- In2AsP (P-4m2), interstitial Ag: r2SCAN+rVV10 (remark: sensitive to the k-mesh, may include the filling of a band) single-atom silver binding energy in the host -2.06 eV
- MgO$_{8}$P$_{2}$Sr$_{2}$ (P2$_{1}$/c, no. 14), interstitial silver atom: r²SCAN single-atom silver binding energy in the host -3.25 eV, lattice volume expansion due to a single silver interstitial 24.4 Å^3, ΔM$_{tot}$ of the cell on adding one Ag atom 1 μ_B
- ordered CdTe$_{0.5}$Se$_{0.5}$ (P$\bar{4}$m2, no. 115), interstitial silver atom: r2SCAN+rVV10 single-atom silver binding energy in the host -1.69 eV, lattice volume expansion due to a single silver interstitial 15.2 Å^3, ΔM$_{tot}$ of the cell on adding one Ag atom 0.00 μ_B
- ordered ZnTe$_{0.5}$Se$_{0.5}$ (R3m, no. 160), interstitial silver atom: r2SCAN+rVV10 (remark: may include the filling of a band) single-atom silver binding energy in the host -2.32 eV
- ordered Cd$_{0.5}$Zn$_{0.5}$Te (I$\bar{4}$2d, no. 122), interstitial silver atom: r2SCAN+rVV10 (remark: may include the filling of a band) single-atom silver binding energy in the host -2.13 eV